Simulation summary

## W4Se5Te3 (space group P1), neutral Se on the Te site (Se_Te) (site 1 of 3), 24-atom cell, from the pure elements
LDA results
remark: doubtful: it includes the strain energy of another functional's geometry
energy of formation: -0.57 eV

## Ni3IrGe2Si2 (space group I4mm), neutral Ir on the Ni site (Ir_Ni) (next to 4 Ge and 2 Si), 32-atom cell
PBE results
mean outward displacement of first-shell atoms from the defect site: 0.024 Å
largest atomic shift in the host crystal: 0.153 Å

## Ti2CO (space group R-3m), neutral Ti vacancy defect (Vac_Ti), 28-atom cell, from the pure elements
PET-OMAD-S (machine-learned potential) results
energy of formation: 3.66 eV

## Ga (space group R-3m), (0001) surface, 18.4 Å film
r²SCAN results
surface energy per unit area: 0.94 J/m²
experiment: Ga (Cmce): mean surface energy 0.77 J/m² (293 K)

## LaYO3 (space group P2/m), neutral Y interstitial, 30-atom cell, from the pure elements
MACE-MPA-0 (machine-learned potential) results
energy of formation: 3.55 eV

## SnBiSbTe4 (space group R3m)
r²SCAN results
direction-averaged hole mass m_h (harmonic mean): 0.070 m0

## ZrSnSe4 (space group P2/m), two-dimensional (2D) nanosheet, 1 layer
vdW-DF-cx results
remark: doubtful: it includes the strain energy of another functional's geometry
formation energy from the elements: -0.76 eV per atom

## MoS2, sheet
PBE results
ionization energy: 5.91 eV